{"compound": "rhombohedral ordered Na0.2Li0.8H", "space_group": "R-3m", "method": "DFT (r2SCAN)", "ionisation energy of a hydrogen-like donor [meV]": 67.54, "donor Bohr radius [angstrom]": 8.1, "ε_static (point-charge screening)": 12.6}
{"compound": "orthorhombic silver aluminium oxide", "space_group": "Pna21", "method": "r2SCAN+rVV10, averaged at 300 K", "direction-averaged hole mass [m_e]": 3.19}
{"compound": "tetragonal RuLaGe(001)", "space_group": "P4/nmm", "method": "learned potential, on a structure that it relaxed and DFT didn't", "E_ads(H) (MLIP relaxation and energy) [eV]": -0.08, "adsorption energy E_ads of CH3 (structure optimized and energy computed with a machine-learning interatomic potential) [eV]": 0.60, "adsorption energy difference E_ads(H) − E_ads(CH3) from MLIP relaxations [eV]": -0.68}
{"compound": "trigonal cesium nonachlorodibismuthate", "space_group": "P-3m1", "method": "r2SCAN+rVV10", "ΔHf [eV atom⁻¹]": -1.79}
{"compound": "monoclinic titanium(IV) oxybromide(001)", "space_group": "C2/m", "method": "r2SCAN+rVV10", "ionization potential (IP) [eV]": 7.11}
{"compound": "tetragonal Ni2CsS2(112)", "space_group": "I4/mmm", "method": "DFT (PBE)", "surface energy [J m⁻²]": 0.20}
{"compound": "cubic PtCaSr", "space_group": "F-43m", "method": "r2SCAN+rVV10", "volume [Å³/atom]": 30.0}
{"compound": "diamond (C) containing 10^19 B atoms/cm³ after growth at 1700 °C", "method": "VASP (PBEsol with hybrid band edges)", "log10 of the hole concentration in cm⁻³": 16.64, "log₁₀ solid solubility (cm⁻³)": 19.76, "chemical-potential supersaturation [eV]": -0.515}
{"compound": "Au2ZrAl", "space_group": "Fm-3m", "system": "face: (1 1 1)", "method": "a learned potential, on slabs that it relaxed and DFT didn't", "area-weighted surface energy of the Wulff shape (MLIP-relaxed slabs, no DFT relaxation) [J m⁻²]": 1.65, "Wulff area fraction of the main facet family from slabs relaxed with a machine-learning potential but not with DFT [%]": 31, "Wulff shape flatness (MLIP-relaxed slabs, no DFT relaxation)": 1, "elongation of the Wulff polyhedron based on surface slabs relaxed by a machine-learned force field instead of DFT": 1, "ECS sphericity from MLFF-relaxed slabs without DFT relaxation": 0.98, "proportion of the equilibrium habit covered by {111} faces, based on MLP-relaxed slabs without DFT re-relaxation [%]": 10}
{"compound": "BaTaO3", "space_group": "Pm-3m", "method": "DFT (r2SCAN)", "density ρ [g cm⁻³]": 8.88, "energy above the convex hull of competing phases [meV per atom]": 40, "cohesive energy [eV atom⁻¹]": 6.85, "DOS at EF [per eV per atom]": 0.23}
{"compound": "orthorhombic Os4Mn5Re", "space_group": "Cmmm", "method": "DFT (r2SCAN)", "ΔHf [eV atom⁻¹]": -0.03}
{"compound": "triclinic ScCsH2As2O8", "space_group": "P-1", "method": "DFT (r2SCAN)", "density ρ [g cm⁻³]": 3.83, "energy above the convex hull of competing phases [meV per atom]": -7, "cohesive energy [eV atom⁻¹]": 4.62}
{"compound": "tetragonal GaInTe5(100)", "space_group": "I-4", "system": "against: TiO2", "method": "r2SCAN+rVV10", "semilocal IP [eV]": 5.76, "electron affinity χ from a semilocal functional [eV]": 4.55}
{"compound": "U2SiAs", "space_group": "C2/m", "method": "DFT (r2SCAN)", "site magnetic moment (max.) [Bohr magnetons]": 2.44, "spontaneous magnetization [T]": 0.00, "magnitude of the spin polarization at the Fermi level [%]": 0.0, "energy advantage of parallel spin alignment over the best alternative arrangement [meV per magnetic atom]": -28.5}
{"compound": "MgCuGe", "space_group": "P4/nmm", "method": "DFT (r2SCAN)", "ΔHf [eV atom⁻¹]": -0.19}
{"compound": "tetragonal niobium oxide phosphate", "method": "DFT (r2SCAN)", "average surface energy of the equilibrium crystal shape [J m⁻²]": 0.75, "degree of elongation of the equilibrium particle shape": 1, "nanoparticle formation energy (size 5 nm) [eV atom⁻¹]": -2.591}
{"compound": "tetragonal Cu3Mg4As4", "space_group": "P-42m", "method": "DFT (r2SCAN)", "density ρ [g cm⁻³]": 5.12, "cohesive energy [eV atom⁻¹]": 3.19, "DOS at EF [per eV per atom]": 0.36}
{"compound": "LaRhGe", "space_group": "P21/c", "system": "(100) surface", "method": "DFT (r2SCAN)", "surface energy [J m⁻²]": 0.93}
{"compound": "complex of a 4-fold coordinated vacancy with neighboring Sc and Y atoms in HfO2 for Δμ(O) = −4.15 eV", "method": "VASP (PBEsol, Makov-Payne)", "remark": "Fermi level 2 eV below the conduction edge", "energy cost of forming the defect [eV]": 2.79}
{"compound": "monoclinic ordered Ga0.5Al1.5O3(20-1)", "space_group": "Cm", "method": "DFT (r2SCAN)", "surface energy [J m⁻²]": 1.35}
{"compound": "LiBa2Pt2", "space_group": "Immm", "method": "DFT (PBE)", "density ρ [g cm⁻³]": 8.47, "energy above the convex hull of competing phases [meV per atom]": 24, "cohesive energy [eV atom⁻¹]": 3.94, "DOS at EF [per eV per atom]": 0.48}
{"compound": "Si: the Si(001) surface with 3 Ge and 1 Si added, structure 0aad6d", "method": "Our DFT code (PBEsol)", "E − E_initial [eV]": -0.63}
{"compound": "Cs2Li7Pt14", "space_group": "P-6", "method": "DFT (r2SCAN)", "volume [Å³/atom]": 19.9}
{"compound": "rhombohedral TlRbO2", "space_group": "R-3m", "method": "DD-r2SCANH with spin-orbit coupling", "theoretical band gap [eV]": 2.69}
{"compound": "orthorhombic CuNi2Ba2N2(010)", "space_group": "Cmce", "method": "DFT (r2SCAN)", "work function Φ [eV]": 2.16}
{"compound": "tetragonal Zn3K2S4", "space_group": "P-4m2", "method": "DFT (r2SCAN)", "ΔHf [eV atom⁻¹]": -1.03}
{"compound": "cubic ZnPtHo2", "space_group": "Fm-3m", "method": "DFT (r2SCAN)", "remark": "4f moments left out", "magnetization M [Bohr magnetons per atom]": 0.00}
{"compound": "trigonal Ni31Ge6Si6", "space_group": "P321", "method": "DFT (r2SCAN)", "magnetization M [Bohr magnetons per atom]": 0.00}
{"compound": "Br|Ge1Si1|H at −1% strain with 15×10¹² electrons per cm²", "method": "Our DFT code (LDA, rigid bands)", "Stark-effect gap shift ΔEg [meV]": 70}
{"compound": "trigonal BeZnS2", "space_group": "P3m1", "method": "DFT (r2SCAN)", "ΔHf [eV atom⁻¹]": -1.05}
{"compound": "rhombohedral AlBe4Ni", "space_group": "R-3m", "method": "DFT (r2SCAN)", "volume [Å³/atom]": 9.1}
{"compound": "CaSeO4·2H2O", "space_group": "C2/c", "method": "r2SCAN+rVV10", "theoretical band gap [eV]": 4.96}